First-principles data

Task: estimate the HISS result for ordered Mg₀.₇₅Zn₀.₂₅GeAs₂ in P1.
Answer: directional harmonic mean hole mass ⟨1/m_h*⟩⁻¹ 0.240 mₑ and ΔH_mix relative to ZnGeAs₂ (Pna21) and MgGeAs₂ (Pna21) 6.364 meV atom⁻¹

Task: estimate the DFT-r2SCAN result for WPtPbO₆ in P312.
Answer: CBM effective mass 0.95 mₑ

Q: What does DFT-r2SCAN give for In2Ga2P3Sb in R3m?
A: The formation enthalpy is -0.33 eV per atom.

Q: What does SevenNet-l3i5 (machine-learned potential) give for Al₂CuNiRu in I4mm (uniaxially strained by +2.4% along [110], zero transverse strain)?
A: The E_strain is 5.952 meV atom⁻¹ and the uniaxial stress (+ tensile, − compressive) is 6.087 GPa.

Q: What does r²SCAN+D3(BJ) give for ordered Ge₀.₅Sn₀.₅SSe in Cm?
A: The atomic volume is 23.0 Å^3/atom.

Q: What does DFT (LDA) give for PbHgAg₂STe₃ in Cm (remark: doubtful: it includes the strain energy of another functional's geometry)?
A: The formation enthalpy is -0.04 eV per atom.

Task: estimate the DFT-HSE06 result for Cd₂SiO₄ in I4/mmm.
Answer: formation enthalpy -1.64 eV per atom

Task: estimate the DFT-PBEsol result for ordered CaAl₂Se₁.₅S₂.₅ in P1.
Answer: static dielectric constant ε_0 11.3